Calculated properties

## monoclinic In2IrY8 in C2/m, No. 12, iridium-193 Mössbauer spectra
DFT (r2SCAN) results
isomer shift against Ir metal (Ir): 2.57 mm/s

## tetragonal GaInCa2N2 in P4mm, No. 99
DFT (r2SCAN) results
calculated band gap: 0.00 eV

## NiPt5Zn2 in Pbam
DFT (r2SCAN) results
volume: 14.2 Å³/atom

## rhombohedral ScY3La4Te8 in R-3m, No. 166
r²SCAN+rVV10 results
unscreened plasma energy of free electrons: 4.66 eV
least unscreened plasma energy over polarisations: 4.58 eV
lowest plasmon: 15.14 eV
plasmonic quality −ε1/ε2 at 633 nm: 0.25
sunlight absorbed by an opaque piece: 49 %
daylight through a 10 nm film: 75 %

## monoclinic Co5RbS8 in C2/m, No. 12
DFT (r2SCAN) results
volume: 16.3 Å³/atom

## Fe(H2PO2)3 in R-3
r²SCAN+rVV10 results
elastic constant (C11): 30.4 GPa
elastic constant (C12): 7.9 GPa
elastic constant (C13): 13.6 GPa
elastic constant (C33): 148 GPa
elastic constant (C44): 23.2 GPa
elastic constant (C14): -2.3 GPa

## monoclinic MnK3F6 in P21/c, No. 14
r²SCAN+U results
elastic constant (C11): 45.6 GPa
elastic constant (C12): 37.2 GPa
elastic constant (C13): 33.5 GPa
elastic constant (C22): 51.0 GPa
elastic constant (C23): 31.4 GPa
elastic constant (C33): 62.2 GPa

## rhombohedral Bi2Ag3KRb2 in R-3m, No. 166
hybrid DFT (HSE06) results
calculated band gap: 1.54 eV

## tetragonal Ni9VGe2 in P4/mmm, No. 123
DFT (r2SCAN) results
electrons per atom (filled shells, Ge 4p): 3.1
band centre from the Fermi level (filled shells, Ge 4p): -5.17 eV

## C6H14N2O2Si in P-1
r²SCAN+rVV10 results
mean Bader basin volume (N): 14.8 Å³
mean Bader basin volume (H): 7.6 Å³
mean Bader basin volume (Si): 4.3 Å³
mean Bader basin volume (C): 9.4 Å³
mean Bader basin volume (O): 15.3 Å³

## trigonal GaPtPdLa in P-3m1, No. 164
DFT (r2SCAN) results
quadrupole coupling size (Pd): 137 MHz
highest NQR line (Pd): 41.1 MHz

## rhombohedral HfPa3Rb3Se8 in R-3m, No. 166
r²SCAN+rVV10 results
energy above hull: 51 meV/atom
cohesive energy: 4.97 eV/atom
density: 6.20 g/cm³
formation energy with spin-orbit coupling: -1.541 eV/atom

## tetragonal In2Sc4O in I4/mmm, No. 139
DFT (r2SCAN) results
colour CIELAB (L*): 73
colour CIELAB (a*): 4
colour CIELAB (b*): 2
colour CIELAB (C*): 5

## orthorhombic FeBa2SbSe5 in Pnma, No. 62
r²SCAN+rVV10 results
calculated least direct gap: 1.19 eV
calculated band gap with spin-orbit coupling: 1.07 eV

## cubic ScNaRb2Br6 in Fm-3m, No. 225
r²SCAN+rVV10 results
energy of formation: -1.97 eV/atom

## rhombohedral Sn3MnNa3Se8 in R-3m, No. 166
r²SCAN+rVV10 results
states at the Fermi level per eV per atom of its element (Mn 3d): 0.52
states at the Fermi level per eV per atom of its element (Sn 5s): 0.26
states at the Fermi level per eV per atom of its element (Sn 5p): 0.028
states at the Fermi level per eV per atom of its element (Se 4p): 0.30

## Cs4Os2OCl10 in Pbca
hybrid DFT (HSE06) results
calculated least direct gap: 1.84 eV
calculated band gap with spin-orbit coupling: 1.25 eV
calculated least direct gap with spin-orbit coupling: 1.25 eV

## LaRh3Bi in Imma
DFT (r2SCAN) results
mean Bader basin volume (La): 20.5 Å³
mean Bader basin volume (Rh): 18.9 Å³
mean Bader basin volume (Bi): 23.1 Å³

## hexagonal hafnium (Hf) in P63/mmc, No. 194
DFT (r2SCAN) results
states at the Fermi level: 1.04 per eV per atom

## monoclinic Pd6P in P21/c, No. 14
DFT (r2SCAN) results
permittivity at 633 nm (ε1): -6.5
permittivity at 633 nm (ε2): 18

## trigonal MnMg2Br6 in P-31m, No. 162
r²SCAN+U+rVV10 shifted to the HSE06 gap results
refractive index at 589 nm (across c): 1.91
refractive index at 589 nm (along c): 1.88

## cubic RhMoZr2 in Fm-3m, No. 225
DFT (r2SCAN) results
mean Bader basin volume (Zr): 13.9 Å³
mean Bader basin volume (Mo): 21.2 Å³
mean Bader basin volume (Rh): 22.3 Å³

## C12H12Br4CuN2 in P-1
r²SCAN+rVV10 results
gap slope with pressure: -3.6 meV/GPa
calculated gap slope with log volume: 0.04 eV
calculated least direct gap slope with log volume: -0.01 eV
hydrostatic bulk modulus: 11.3 GPa

## rhombohedral Ti4ZrSe8 in R-3m, No. 166
DFT (r2SCAN) results
field gradient Vzz (Zr): 1.83 ×10²¹ V/m²
field gradient's asymmetry (Zr): 0.00
quadrupole coupling size (Zr): 7.78 MHz
highest NQR line (Zr): 2.33 MHz